Simulation summary

Formula & Symmetry & Method & Single-crystal elastic constant C44 [GPa] & Voigt-Reuss-Hill Poisson ratio ν_VRH \\
\hline
Rb₃AgTe (rubidium silver telluride) & #176 & SevenNet-l3i5 (machine-learned potential) & 4.37 & 0.421 \\